Crystal, Space group, Method, Magnetic moment [μB/atom]
Pd₈Pt₃Au, P1̄, r²SCAN, 0.4
CuMnAu₂O₆, C2/c, r2SCAN+U, 0.0
NbNiPd₆, Fmmm, r²SCAN, 0.0
Zr₃CoGa₃, C2/m, r²SCAN, 0.0
Ti₃Ga₂Sn, Cmmm, r²SCAN, 0.0
NaPaF₅, C2/c, r²SCAN, 0.0
FeSe2F2, Cmmm, r2SCAN+rVV10, 0.0
Zr₄VN₄, I4/m, r²SCAN, 0.0
CrCoB, Fmmm, r²SCAN, 0.3
GdRhAsO, P4/nmm, r²SCAN, 0.0
BaCa₂Au, Cmcm, r²SCAN, 0.0
MgFeAl₆Si₂O₁₂(BO₃)₂, Pmc2₁, r2SCAN+U, 0.0
C₂₈H₂₈N₂Ni₂O₁₄, P1̄, r2SCAN+rVV10, 0.0
Ta₃Ir₅, Cmmm, r²SCAN, 0.0
CuMnF₆, R3̄, r2SCAN+U, 0.0
Zr2PdGa, Amm2, r²SCAN, 0.1
La₅Pt₂Si₂, Cmce, r²SCAN, 0.1
Na3La3PaS8, R-3m, r2SCAN+rVV10, 0.1
CsBeCrS₃, Cmcm, r²SCAN, 0.0
Ag₂Pt₂O₇, Fd3̄m, r²SCAN, 0.1
Pd₅Pt₂Au₂, P1̄, r²SCAN, 0.2
LiTlPu2S4, Cmcm, r²SCAN, 0.0
Ra2CeUO6, Fm-3m, r2SCAN+U, 0.0
PtF₆, Pnma, r2SCAN+rVV10, 0.3
La₅Y₇, C2/m, r²SCAN, 0.0
Rb2UNpN4, P2/m, r²SCAN, 0.4
Fr2RuF6, P-3m1, r²SCAN, 0.0
Ba12SrCa3, P4/mmm, r²SCAN, 0.0
Zr₂MnGe₂, P4/mbm, r²SCAN, 0.6
Tl₃Mg₂CoF₉, P3̄m1, r2SCAN+U, 0.0
Cr₅MnCo₆, Cmmm, r²SCAN, 1.6
La₂NiN₃, Immm, r²SCAN, 0.2